Calculated properties

| Compound | Space group | Functional | Remark | Result |
|---|---|---|---|---|
| intermetallic Pt₃Sn | Fm3̄m | r2SCAN | doubtful: the cell is unstable against strain in DFT | elastic stiffness coefficient c11 189.2 GPa; elastic stiffness coefficient c12 225.8 GPa; elastic stiffness coefficient c44 69.13 GPa |
| Na₄AgI₅ (sodium silver iodide) | R3̄m | SevenNet-0 (machine-learned potential) | - | elastic stiffness coefficient c11 18.10 GPa; elastic stiffness coefficient c12 20.29 GPa; elastic stiffness coefficient c13 12.89 GPa; elastic stiffness coefficient c33 27.35 GPa; elastic stiffness coefficient c44 5.39 GPa |
| CsAu₂P (cesium gold phosphide) | I4₁/amd | MACE-MPA-0 (machine-learned potential) | - | elastic stiffness coefficient c11 49.60 GPa; elastic stiffness coefficient c12 51.02 GPa; elastic stiffness coefficient c13 29.12 GPa; elastic stiffness coefficient c33 35.39 GPa; elastic stiffness coefficient c44 -4.61 GPa |
| Pb3ZnS3Se | R3m | PET-OMAD-S (machine-learned potential) | - | elastic stiffness coefficient c11 60.30 GPa; elastic stiffness coefficient c12 63.27 GPa; elastic stiffness coefficient c13 48.24 GPa; elastic stiffness coefficient c33 99.20 GPa; elastic stiffness coefficient c44 32.45 GPa |